First-principles data

r2SCAN shifted to the HSE06 gap + SOC run on PbBrF in P4/nmm finished: long-wavelength index of refraction = 2.24, high-frequency dielectric constant = 5.00, real refractive index (589 nm) = 2.35, birefringence in the long-wavelength limit = 0.203, birefringence (λ = 589 nm) = 0.247, constringence = 15
r2SCAN+rVV10 run on TiTeSe4 in Imma finished: hole effective mass along [001] = 0.082 m_0, hole mass along the a-axis = 0.17 m_0, hole effective mass along b = 0.21 m_0
r2SCAN+rVV10 run on KGdSiTe4 in No. 4 finished: magnetization M = 1.00 μ_B/atom
r²SCAN run on CoNi2 in No. 63 finished: imaginary part of the interband dielectric function at 0.5 eV = 64, imaginary part of the interband dielectric function at 0.75 eV = 47, imaginary part of the interband dielectric function at 1 eV = 41, imaginary part of the interband dielectric function at 1.25 eV = 31, imaginary part of the interband dielectric function at 1.5 eV = 26, imaginary part of the interband dielectric function at 2 eV = 23
HSE06 run on Er2YbSe4 in No. 62 (remark: 4f levels left out) finished: computed energy band gap = 1.02 eV
r²SCAN run on ScNiAu2 in No. 119 finished: electronic density of states N(EF) with SO coupling = 0.33 per eV per atom
r2SCAN+rVV10 shifted to the HSE06 gap run on C7H7MgNO6 in No. 15 finished: long-wavelength index of refraction = 1.71, high-frequency dielectric constant = 2.94, real refractive index (589 nm) = 1.75, birefringence in the long-wavelength limit = 0.330, birefringence (λ = 589 nm) = 0.361, constringence = 28
r2SCAN+rVV10 run on Cu3NbTe2Se2 in No. 35 finished: K0 = 40 GPa
r²SCAN run on La6RhAu2C in P21/c finished: Fermi-level DOS projected onto La 5d orbitals (per eV per La atom) = 1.08, Fermi-level DOS projected onto La 4f orbitals (per eV per La atom) = 0.10, Fermi-level DOS projected onto Rh 4d orbitals (per eV per Rh atom) = 0.21, Fermi-level DOS projected onto Au 5d orbitals (per eV per Au atom) = 0.064, Fermi-level DOS projected onto C 2p orbitals (per eV per C atom) = 0.22
r2SCAN+rVV10 run on Ge2SiAs3 in No. 12 finished: elastic stiffness C11 = 39.8 GPa, elastic stiffness C12 = 28.1 GPa, elastic stiffness C13 = 17.7 GPa, elastic stiffness C22 = 142 GPa, elastic stiffness C23 = 12.6 GPa, elastic stiffness C33 = 101 GPa
r2SCAN+rVV10 run on C16H28Mg3N2O24 in No. 2 finished: me* = 5.80 m_0
r²SCAN run on Ca2PtGe2Si in Fmmm finished: Fermi-level DOS projected onto Ca 3d orbitals (per eV per Ca atom) = 0.25, Fermi-level DOS projected onto Pt 5d orbitals (per eV per Pt atom) = 0.21, Fermi-level DOS projected onto Ge 4s orbitals (per eV per Ge atom) = 0.007, Fermi-level DOS projected onto Ge 4p orbitals (per eV per Ge atom) = 0.34, Fermi-level DOS projected onto Si 3p orbitals (per eV per Si atom) = 0.41
HSE06 run on Cs2TlCrF6 in No. 225 finished: computed energy band gap = 5.73 eV
HSE06 run on Na6TiCl8 in R-3m finished: computed Eg^dir = 3.00 eV
r²SCAN run on MgCd(NO2)4·2H2O in No. 15 finished: energy above the ground-state hull = 99 meV atom⁻¹, cohesive energy (E_coh) = 3.80 eV per atom, crystal density = 2.51 g/cm³
r²SCAN run on Ag4HfF10 in I4/m finished: electronic density of states N(EF) with SO coupling = 0.38 per eV per atom
r2SCAN+rVV10 run on CsYGeCl6 in P312 finished: magnitude of CQ(Cl) = 10.1 MHz, highest nuclear quadrupole resonance frequency of chlorine = 5.75 MHz
r²SCAN run on TaFeB4 in No. 191 finished: main component Vzz of the EFG tensor at B = 0.60 ×10²¹ V/m², EFG asymmetry parameter η at the B site = 0.14, magnitude of CQ(B) = 0.590 MHz, highest nuclear quadrupole resonance frequency of boron = 0.296 MHz
r2SCAN+U run on FeZrF6 in Immm finished: mean Bader charge on iron atoms = 1.66 e, mean Bader charge on zirconium atoms = 2.91 e, mean Bader charge on fluorine atoms = -0.76 e
r²SCAN run on Cr2MnIr9 in No. 2 finished: density of states at the Fermi level = 0.77 per eV per atom
r²SCAN run on WCr3B4 in No. 44 finished: average volume per atom = 8.9 Å³/atom
r²SCAN run on LaPtZn2Ga in Imm2 finished: minimum Pt–Zn interatomic distance = 2.51 angstrom, minimum Pt–Ga interatomic distance = 2.55 angstrom, shortest Zn–Zn distance = 2.55 angstrom, minimum La–Pt interatomic distance = 3.27 angstrom
r2SCAN+U run on Mn2SnF6 in C2/m finished: magnetization M = 0.00 μ_B/atom
r²SCAN run on Fe2NiAl in No. 71 finished: ⟨V_Bader⟩(Fe) = 12.7 Å³, ⟨V_Bader⟩(Ni) = 15.3 Å³, ⟨V_Bader⟩(Al) = 6.8 Å³